Computed values

compound, space group, case, method, remark, heat of formation [eV/atom]
Bi3TeSe3, P21/m, -, r²SCAN+SOC, doubtful: it includes the strain energy of another functional's geometry, -0.2
Ag2GeTe3, Cmc21, -, SCAN+rVV10, doubtful: it includes the strain energy of another functional's geometry, 0.0
Zn7S3Te4, Imm2, -, vdW-DF3-opt2, doubtful: it includes the strain energy of another functional's geometry, -0.6
Zr3SnSi, Cmmm, -, N12, -, -0.9
TiRu2Ge, Fm-3m, -, DFT (r2SCAN), -, -0.8
ordered Hf0.5Ti0.5Si2, F222, -, PET-OMAD-S (machine-learned potential), -, -0.6
Hf2InC (hafnium indium carbide), R3m, -, vdW-DF, doubtful: it includes the strain energy of another functional's geometry, -0.7
V5InB2, Immm, -, r²SCAN+D3(BJ), -, -0.2
Y3Rh2AuIn3, P-62m, -, DFT (PBEsol), -, -0.8
Sn8C4AsPSe2, Imm2, -, hybrid DFT (HSE06), doubtful: it includes the strain energy of another functional's geometry, 0.7
YCuSnS3, Ama2, -, SOGGA11, doubtful: it includes the strain energy of another functional's geometry, -1.0
Fr2NbSeBr5, I4mm, -, TM, doubtful: it includes the strain energy of another functional's geometry, -1.5
Au2Ag3In2, C2/m, -, DFT-LDA, doubtful: it includes the strain energy of another functional's geometry, -0.1
ordered Sn0.5Ge0.5PtO4, Immm, -, SevenNet-0 (machine-learned potential), -, -1.0
WMn2, P63/mmc, -, DFT-LDA, doubtful: it includes the strain energy of another functional's geometry, -0.1
RuNiGeSi, P21, -, SevenNet-0 (machine-learned potential), -, -0.5
Cu2GeSeS2, Cc, -, SevenNet-0+D3(BJ) (machine-learned potential), -, -0.3
Mn2Co2Ni2Au2N, Fmmm, -, DFT-LDA, doubtful: it includes the strain energy of another functional's geometry, 0.0
ZrTeHI, R3m, "sheet, 1 layer", HSE06+D3(BJ), doubtful: it includes the strain energy of another functional's geometry, -1.0
Zr4CoPt, I422, -, DFT (r2SCAN), -, -0.5
HfZr2Ru9C3, P-3m1, -, DFT (r2SCAN), -, -0.4
ZrTiNb2Si8, C222, -, optB88-vdW, doubtful: it includes the strain energy of another functional's geometry, -0.4
FeMnPtPd2Ni3, Pm, -, r²SCAN+rVV10, -, -0.1
Na2YScSe4, P2/m, -, hybrid DFT (HSE06), -, -1.9
HgTlCl, P4/nmm, -, DFT (PBEsol), -, -0.6
NaOsO3, Pnma, -, DFT (PBEsol), -, -1.3
B82-Zr2Al, P63/mmc, -, revTPSS, -, -0.4
Cs2AuAs, Cmcm, -, DFT (r2SCAN), -, -0.6
Pb4CdSeSTe3, Cm, -, DFT (PBEsol), -, -0.4
ordered K1.75Li0.25O, P-43m, -, MACE-MPA-0 (machine-learned potential), -, -1.1
PtPdV6Si2Ge2, Pm, -, DFT (PBEsol), -, -0.4
NiZnGa, P42/mmc, -, DFT-LDA, doubtful: it includes the strain energy of another functional's geometry, -0.3